Simulation summary

r2SCAN gives LaZrAs [#129] an electronic density of states near the Fermi level (within about 0.4 eV) of 0.797 states/eV per atom. LDA predicts that V2OH2F2 [#15] (remark: doubtful: it includes the strain energy of another functional's geometry) has an E_form of -1.6 eV atom⁻¹. SevenNet-0 (machine-learned potential) gives Ni substituting for Al in Ga3AlSb4 [Pm] (1 in 4) an energy of substitution of 0.7 eV. PBEsol gives ruthenium replacing titanium in γ-titanium aluminide [#123] (1 out of 16) an electronic density of states near the Fermi level (within about 0.4 eV) of 0.864 states/eV per atom. HSE06 gives a (110)-oriented surface of NiAl4 [#139] (t_film = 3.9 Å) an electronic density of states near the Fermi level (within about 0.2 eV) of 0.460 states/eV per atom. PBEsol gives zinc replacing aluminum (next to 5 As and 1 P) in GaAl6P3As4 [#12] (1 out of 18) an energy of substitution of 0.7 eV. HLE17 gives a two-dimensional (2D) nanosheet of SrThBr6 [#51] (1L nanosheet) an IP of 8.2 eV. r2SCAN predicts that a (010)-oriented surface of SnTiO3 [#11] (t_film = 3.7 Å) has an IP of 6.3 eV. WC predicts that the (110) surface of CuV2O6 [P-1] (9.6 Å film) has a CBM depth below vacuum of 7.5 eV. HSE06 gives a two-dimensional (2D) nanosheet of Tl2ReBr6 [#12] (N = 2 layers) (remark: not the ground state) a total magnetic moment per atom of 0.3 μ_B/atom. HSE06 predicts that In2Ga2B4AsP7 [#1] (remark: doubtful: it includes the strain energy of another functional's geometry) has a mixing enthalpy with respect to Cm InGaB2As4 and Cm InGaB2P4 of -6.806 meV atom⁻¹. OFR2 gives a neutral rhodium-site vacancy in La2Rh3Ge [#166] (24-atom supercell, referenced to the pure elements) (remark: doubtful: it includes the strain energy of another functional's geometry) a formation enthalpy of 1.9 eV.